Computed values

Calculations on a freestanding sheet of Pt3VS4Se4 with PBEsol (remark: doubtful) yield a work function of 5.1 eV.

With r2SCAN, we obtain for a Fe atom occupying a Sn lattice site in SnAu5 (R32) (on 1 of 4 sublattice sites) a lattice constant a of 5.054 Å, a lattice constant c of 14.69 Å, a mean distance from the doped site to its 12 nearest neighbours of 2.874 Å and a change in volume per atom of -1.781 %.

With rVV10, we obtain for an Au atom occupying a Pt lattice site in L12 Pt3Co (on 1 of 24 sublattice sites) a density of states within about 0.4 eV of the Fermi level of 1.300 states/eV per atom, a spin polarisation near the Fermi level of -42.24 % and a largest spin moment on one atom of 1.880 μB.

With LDA, we obtain for PtNp (Cmcm) a computed band gap of 0.0 eV.

With HSE03, we obtain for a sheet of AgCrP2S6 (P2/c) (2 layers) (remark: not the ground state) a largest spin moment on one atom of 2.976 μB.

Calculations on a neutral Ge-on-Ni antisite in Sr3Ni4Ge4 (I-43m) (33-atom cell, from the pure elements) with MACE-MPA-0 (machine-learned potential) yield a defect formation energy of 1.0 eV.

Calculations on neutral Y on the Ag site in SnAg3Y3Se8 (R-3m) (30 atoms per supercell) with r2SCAN yield a computed widest gap near the Fermi level of 0.496 eV and a computed gap between filled and empty levels of 0.000 eV.

Calculations on the (110) surface plane of Pt8Mo (I4/mmm) (11.8 Å slab) with PBEsol yield a density of states within about 0.2 eV of the Fermi level of 1.042 states/eV per atom.

Calculations on the (001) surface plane of W2P3 (C2/m) (7.6 Å slab) with HSE06 yield a work function of 4.8 eV.

With GW (G0W0 from PBEsol), we obtain for AlGa2As3 (P21) a computed widest gap near the Fermi level of 1.536 eV and a computed gap between filled and empty levels of 1.536 eV.

With r2SCAN, we obtain for a neutral Ag vacancy defect (site 2 of 3) in Ag3Te (C2/m) (32 atoms per supercell) a density of states within about 0.4 eV of the Fermi level of 0.182 states/eV per atom.

With PBEsol, we obtain for the (101) surface plane of Ga2Ca2Sr (P4/mbm) (7.7 Å slab) (remark: doubtful) a density of states within about 0.2 eV of the Fermi level of 0.732 states/eV per atom.